crystal & symmetry & system & method & Be–O distance (5th nearest O atom) [Å] & k$_{stretch}$(Be–O) for the 5th nearest O [eV/Å²] \\
\hline
indium gallium zinc oxide (ZnInGaO$_4$) & R3m & Be$_{\mathrm{Ga}}$ defect, ordered cell, defect charge +1 & GGA-PBEsol & 2.43 & 0.7 \\